{"formula": "Ca2FeH6", "sg": "Fm-3m, cubic", "xc": "DFT-PBEsol", "incompressibility [GPa]": 63}
{"formula": "Rb2SrPbBr6", "sg": "P21/c, monoclinic", "case": "-2.4% axial strain in the [100] direction", "xc": "PET-OMat-S (machine-learned potential)", "volume [A^3/atom]": 40}
{"formula": "Fe6PdNi", "sg": "P4/mmm, tetragonal", "xc": "PET-OMat-S (machine-learned potential)", "remark": "doubtful: it relaxed to a cell whose proportions differ from the given one's by over 8%", "volume [A^3/atom]": 12}
{"formula": "B2 RbI", "case": "at the lattice parameters of KI", "experimental value": "unstrained RbI (Fm-3m): band gap 6.24 eV (from Wannier series limit, n=1 and 2 lines, optical exciton series)", "xc": "DFT-PBEsol", "calculated minimum vertical band gap [eV]": 3.875}
{"formula": "cubic BaTiO3", "case": "(001) in-plane biaxial strain of +0.8%", "xc": "rigid-ion Morse (force field)", "strain energy [meV atom⁻¹]": 1.036, "average in-plane normal stress (+ tensile, − compressive) [GPa]": 1.601}
{"formula": "Fe2PdMn", "sg": "P3m1, trigonal", "xc": "DFT-PBEsol", "remark": "not the ground state; doubtful", "electronic density of states near the Fermi level (within about 0.2 eV) [states/eV per atom]": 1.207, "Fermi-surface average of vF [10⁵ m/s]": 2.723, "spin polarisation in the vicinity of the Fermi level [%]": -10.03, "maximum spin magnetic moment on a single atom [μB]": 2.247}
{"formula": "MnNiAlSn", "sg": "F-43m, cubic", "xc": "DFT-PBE", "electronic density of states near the Fermi level (within about 0.2 eV) [states/eV per atom]": 0.685, "Fermi-surface average of vF [10⁵ m/s]": 3.043, "spin polarisation in the vicinity of the Fermi level [%]": -58.38, "maximum spin magnetic moment on a single atom [μB]": 3.245}
{"formula": "ZrS2", "sg": "I41/amd", "experimental value": "ZrS2 (P-3m1): formation enthalpy -135.3 kcal/mol (298 K)", "xc": "MACE-MPA-0 (machine-learned potential)", "formation energy [eV atom⁻¹]": -1.4}
{"formula": "CdSnGe2O7", "sg": "C2", "case": "-1% uniaxial strain along [100]", "xc": "HSE06@PBE", "calculated minimum vertical band gap [eV]": 3.845}
{"formula": "InAlO3", "sg": "R3c, rhombohedral", "case": "(11-20) in-plane biaxial strain of +0.5%", "xc": "DFT-PBEsol", "volume [A^3/atom]": 10}
{"formula": "CdPbSeTe", "sg": "P3m1, trigonal", "case": "at the lattice parameters of CdHgSeTe", "xc": "DFT-PBEsol", "calculated energy band gap [eV]": 0.2}
{"formula": "zinc-blende SnC", "sg": "F-43m", "xc": "DFT (LDA)", "volume [A^3/atom]": 15}
{"formula": "Ga4Al2P3Sb3", "sg": "P-4m2, tetragonal", "case": "P-4m2 ordering, 22% unlike pairs", "xc": "DFT-PBE", "total energy with respect to the P-4m2 configuration with 44% unlike-atom pairs [meV atom⁻¹]": -1.265}
{"formula": "Ni", "sg": "Fm-3m", "experimental value": "longitudinal speed of sound 5814 m/s (293 K, unmagnetised, hard), transverse speed of sound 2929 m/s (293 K, unmagnetised, soft), Debye temperature 375 K (fcc, mean value)", "xc": "SevenNet-l3i5 (machine-learned potential)", "speed of sound (longitudinal, polycrystalline) [km s⁻¹]": 6.065, "shear sound speed (polycrystalline) [km s⁻¹]": 3.090, "Debye temperature ΘD from the average sound velocity [K]": 465.9}
{"formula": "ZrTa2N3", "sg": "C2/m", "xc": "DFT-PBE", "shortest Ta–X distance (X in the first shell) [Å]": 2.165, "longest Ta bond length in the first coordination shell [Å]": 2.252}
{"formula": "Al2Se2Te", "case": "atomically thin sheet", "xc": "DFT-HSE06", "remark": "doubtful: this k-mesh is coarse for a metal", "vacuum work function [eV]": 5.2}